First-principles data

LDA (VWN) run on Mg4ScAg3 (Im-3m) (remark: doubtful: it includes the strain energy of another functional's geometry) finished: formation energy referenced to the Pm-3m phases of MgSc and MgAg = 120.4 meV atom⁻¹
SevenNet-l3i5 (machine-learned potential) run on Mg2ScAg (P4/mmm, #123) (remark: doubtful: the cell and its end members may not have kept one structure) finished: formation energy referenced to the Pm-3m phases of MgSc and MgAg = 43.35 meV atom⁻¹
HSE06 hybrid DFT run on Mg4Sc3Ag (Im-3m, #229) (remark: doubtful: it includes the strain energy of another functional's geometry) finished: formation energy referenced to the Pm-3m phases of MgSc and MgAg = 55.41 meV atom⁻¹